Task: estimate the HSEsol result for CdNaCsTe2 [Cccm].
Answer: calculated smallest direct gap 2.41 eV, density ρ 4.78 g/cm3 and formation energy with respect to competing phases -14 meV per atom